First-principles data

## Mo3Si [Pm-3n], yttrium diffusion via vacancies, Mo-site substitutional–vacancy pair, vacancy also on the Mo site
PBEsol on r2SCAN geometries results
remark: the same calculation in r2SCAN missed its lab check
activation energy of diffusion at a fixed vacancy concentration: 2.73 eV

## oxygen interstitial defect in a-In-Zn-O, In/Zn = 1/2, at a site where it rests at charge 0 as a peroxide ion, with O bonded to Zn at 1.97 Å, Zn at 2.08 Å, and O bonded to In at 2.13 Å, In at 2.23 Å, Zn at 2.42 Å
HISS results
remark: a learned potential made the glass; not checked against measurements, and a related check on crystals missed; a single hole may be bound too weakly; one site in one model; includes a lasting rearrangement of the glass
defect correlation energy U_eff: -1.06 eV

## reaction TaCp2N* → TaCp2* + N* on N-terminated ε-TaN(10-11)
rev-vdW-DF2 results
remark: the saddle has no imaginary mode on a rigid slab; the barrier may be far too high, as the path may not begin at the reactant's lowest pose
Ta–N distance in the transition state, breaking bond: 2.25 Å
net charge on the adsorbate at the saddle point (Bader partitioning): -1.48 e
ZPE correction to Ea,fwd: 0.01 eV

## 4H-CSi, (P_Si–V_Si) defect complex, 4H polytype, charge state -1, point group Cs
HSE06 at r2SCAN's lattice results
minimum P-C bond distance at the defect site: 1.696 Å

## a Si dangling bond (backed by two O and one Si) with added SH near the interface of SiO2 on Si0.75Ge0.25(110) strained to Si, 1.4 Å into the amorphous SiO2 from interface 1
HISS results
remark: one site in one model; the site was built around H, so may be tight; a lower structure may be missing; its depth differs with its charge; not checked against measurements
BE relative to a free SH radical (positive = bound), charge state 0 initial and final: 3.05 eV
binding energy (positive if bound) relative to a free SH radical, Fermi level at the VBM of Si0.75Ge0.25: 2.57 eV
Eb (>0 bound, free SH radical reference) at midgap EF of Si0.75Ge0.25: 3.05 eV
E_bind (> 0 for bound) with respect to free SH•, EF at CBM(Si0.75Ge0.25): 3.05 eV

## the reaction IrH(PF3)4* → Ir(PF3)4* + H* on Ir(111) precovered with 1.9 PF3 per nm², 1.61 nm² cell
harmonic transition-state theory on rev-vdW-DF2 results
remark: this method missed its lab check on clean surfaces' barriers; any barrier to entering the layer is left out; no saddle, as the path falls straight to the products; may be too fast, as any rise to the separated fragments isn't counted; further bonds break past the saddle
log₁₀ of the reaction probability per gas-surface collision at 300 °C, without blocking by the layer: -1.7

## HfO4Zr [Pc], (Al_Zr–N_O) defect complex, polar orthorhombic phase, Hf and Zr in alternate (001) planes, charge -1, spin 1/2, on the O site with 1 Hf and 2 Zr at a mean 2.11 Å, about C1 symmetry, nucleus: O with 2 Hf at 2.12 to 2.27 Å and 2 Zr at 2.14 to 2.28 Å, 2.91 Å from the atom with the most spin
r2SCAN on HSE06 geometries results
remark: in a test radical the isotropic part was over 25% off the all-electron value
a_iso(¹⁷O): -7.62 MHz
electron–nuclear dipolar coupling constant T for ¹⁷O (A∥ = A_iso + 2T): -3.36 MHz

## Si(001)-2×1 with all other surface sites capped by H, band of the Ge-B stretch of BH2 bonded to Ge and Si (mixed with the Si-B stretch of BH2 bonded to Ge and Si; one mode per cell) at the reacting site after the step B2H6(g) → BH3* + BH3(g) (at the two atoms of one dimer (bare Si and bare Ge)), simulation cell of 2.4 nm²
r2SCAN+rVV10 results
remark: the product may have lower forms
mean length of the bonds involved in the stretch: 2.109 Å
Cartesian harmonic force constant k coupling the two atoms along their bond: 6.7 eV/Å²
contribution of the assigned motion to the band: 56 %

## surface decomposition of AlCl2F* to AlCl2* + F* on the Al termination of NiAl(100)
rev-vdW-DF2 results
remark: this method missed its lab check
activation barrier relative to the adsorbed reactant: 0.49 eV
TS energy vs. gas-phase reactant: -2.26 eV

## indium zinc oxide (amorphous, 2 In per 1 Zn), In atom (with a share of the trapped electrons; neighbours O at 2.10, 2.15, 2.21 and 2.58 Å; H at 2.30 Å; nearest metal In at 2.87 Å; 1.75 Å from the defect) at an O vacancy holding one H (charge -1; as H on metal; the missing O was bonded to 3 In; nearest metals In at 1.8 Å, In at 2.1 Å, In at 2.7 Å, In at 3.5 Å and In at 3.6 Å)
r²SCAN results
remark: not checked against measurements; a learned potential made the glass; it may ionize in a larger cell; metals trap two of the electrons, and in HSE06 such forms are almost never as stable as charge +1; without the cell's charged background, about 0.2 eV higher per unit of positive charge; with the core hole its sign may differ
initial-state In 1s core-level binding energy shift relative to the In average in the defect-free film: 0.21 eV
defect-induced initial-state shift in the In 1s binding energy of the same atom: 0.06 eV

## gas-phase ligand exchange Rh(C2H4)2(acac) + SiH3N(CH3)2 → Rh(N(CH3)2)(C2H4)2 + SiH3OC(CH3)(CHC(CH3)(O)), acac: acetylacetonate
ωB97X-D3(BJ) results
entropy of reaction at 298 K and 1 bar: 19.1 J/(mol K)
ΔZPE_rxn: -3.7 kJ/mol

## C-doped Σ3 (111)[1-10] symmetric tilt grain boundary in bcc Ta, one impurity atom per 0.76 nm²
RPBE results
remark: only its sign in r2SCAN was checked against measurements
solute-induced change in the work of separation per solute atom in the Rice-Wang model, lowest-energy site on either fracture surface (negative = embrittling): 0.71 eV

## low quartz (O2Si), (C_Si–Ge_Si) defect complex, net spin moment: 0 μB for charge 0, 1 μB for charge -1
HSE06 results
remark: one charge is never the lowest (negative U)
ΔQ (0/-1): 5.54 amu^½ Å
largest atomic displacement between the 0 and -1 charge states: 0.67 Å

## H/Si0.5Ge0.5(100)-(2×1) with two H per dimer (one on each atom), those unreacted Si-H bonds that were held in place (3 per cell) around the step Si-H* + SiMe3(NMe2) → Si-SiMe3* + HNMe2, simulation cell of 1.2 nm²
finite-field PBEsol results
remark: not checked against measurements; one random arrangement of the alloy; each bond is taken as a local mode
total infrared stretching intensity before the reaction step, polarised perpendicular to the surface: 38 km/mol

## ZrSSe (S-Zr-Se from the bottom) on SnSe2 bilayer sliding from AbC AbC to AbC BcA stacking, stacking sequence read from the bottom up, capital letters denote anions, lattice-matched by strain
r2SCAN+rVV10 results
remark: not checked against measurements
AbC AbC-stacked interlayer binding energy: 16.30 meV/Å²
barrier to interlayer sliding from the AbC AbC stacking order: 20.85 meV per unit cell
sliding barrier per unit area out of AbC AbC stacking: 1.691 meV/Å²
energy barrier for sliding out of AbC BcA stacking: 6.70 meV per unit cell
peak shear stress τ_max, sliding from the AbC AbC stacking: 334 MPa

## first-order saddle point for VOCl3 + HN(CH3)2 -> VO(N(CH3)2)Cl2 + HCl in the gas phase (protolysis step), singlet-state reaction
ωB97X-D3(BJ) results
distance between the V and Cl atoms of the bond being broken: 2.98 Å
V–Cl Mayer BO (bond being broken): 0.33
distance between the H and N atoms of the bond being broken: 1.35 Å
H–N Mayer BO (bond being broken): 0.30
length of the developing vanadium–nitrogen bond: 1.90 Å
Mayer bond order of the forming V-N bond: 0.89

## monoclinic ZrO2 [P21/c], Cl on O's site next to Ga on Zr's site, charge -1, spin 1/2, on the O site with 3 Zr at a mean 2.09 Å, about C1 symmetry, nucleus: Ga with 5 O at 1.90 to 2.11 Å and 1 Cl at 2.34 Å, part of the defect, 4.63 Å from the atom with the most spin
DD-PBE0 on HSE06 geometries results
remark: this charge is never the stable one; the isotropic part lacks core polarization
Fermi contact term for ⁶⁹Ga: 2.07 MHz
⁶⁹Ga anisotropic hyperfine parameter b (A∥ = a + 2b): -0.09 MHz

## amorphous Nb2O5 network, one triplet O2 molecule, at one cell's bottleneck, in a ring of 7 Nb and 7 O atoms, centred 2.05 Å from the nearest atom of the undisturbed glass, closest contact O to O 2.31 Å, at the transition state
r2SCAN+rVV10 results
remark: a learned potential made the glass; bonds of the glass change; the search can miss sites where the gas takes an electron or reacts
harmonic vibrational frequency of the guest's highest mode with the glass atoms frozen: 1620 cm⁻¹
2nd highest harmonic vibrational wavenumber of the guest in the rigid glass: 330 cm⁻¹
3rd largest harmonic wavenumber of the guest species with the host immobilized: 300 cm⁻¹
4th highest harmonic frequency of the guest (host atoms fixed): 240 cm⁻¹
5th highest harmonic frequency of the guest (host atoms fixed): 200 cm⁻¹

## adsorbate-free CoSi2(111) cut to expose an intact Si-Co-Si sandwich layer, C atom (bonded to 3 H and Al) of intact adsorbed AlMeCl2, surface coverage 0.91 nm⁻²
r2SCAN ΔSCF on r2SCAN+rVV10 geometries results
remark: its lab check passed, but had no case like this; at best metastable, as a reacted form is lower
BE(C 1s) relative to the Fermi edge with single-line experimental calibration: 283.03 eV

## amorphous HfO2 with 6.7 F per nm², surface F atom (bonded to 2 Hf; 1.6 Å below the adsorbate-free surface's top heavy atom) beside reacted F2 (split into 2 × F (on Hf)), coverage 0.84 per nm²
r2SCAN+rVV10 results
remark: one small patch, and a learned potential made the glass; the surface is metastable, as it has a lower form; other products may be lower
bonded F–Hf distance: 2.13 Å

## gallium zinc oxide (amorphous, 1 Ga per 1 Zn), O atom (bonded to 1 Ga and 2 Zn; 2.82 Å from the defect) at an O vacancy holding two H (charge 0; as two H on metals; the missing O was bonded to 2 Ga and 1 Zn; nearest metals Ga at 1.7 Å, Ga at 2.9 Å, Ga at 3.1 Å, Zn at 3.6 Å and Ga at 3.7 Å)
r²SCAN results
remark: such values missed their lab check; a learned potential made the glass; includes a lasting rearrangement of the glass
¹⁷O quadrupole coupling constant (C_Q): 5.26 MHz
quadrupole asymmetry parameter η: 0.36

## corundum (Al2O3), Ru_i defect, charge +1, spin 1/2, about Ci symmetry, nucleus: Al with 6 O at 1.81 to 2.13 Å and 1 Ru at 2.24 Å, 2.24 Å from the atom with the most spin, mean of 2 alike
DD-PBE0 on HSE06 geometries results
e²qQ/h of ²⁷Al: -7.22 MHz
spin-up minus spin-down electron count in the atom's Voronoi cell: -0.004 electrons

## the aqueous cleavage of the Si-O bond of SiF3-OB(OH)3⁻ (a cluster model of borosilicate glass) by HF with H3O⁺, 3 further explicit waters, etchant at 1 mol/L, its parts already together, associative path
ωB97M-V/SMD//B3LYP-D4 results
remark: this method missed its lab check
G(INT2, adduct) − G(separated reactants) at 25 °C: -36.4 kJ/mol

## InP [F-43m], interstitial H at the P core of the 30° Shockley partial, Burgers vector 1/6⟨112⟩, line along ⟨110⟩, glide plane (111), core structure: glide set, with its core atoms paired along the line, one defect per 16.7 Å of line
HSE06 on r2SCAN geometries results
remark: not checked against measurements
stable q (core site, EF − EV = Eg/2): -1 e
lowest-formation-energy charge state in the bulk crystal, EF at midgap: 1 e
bulk defect level (+1/-1) above Ev: 1.33 eV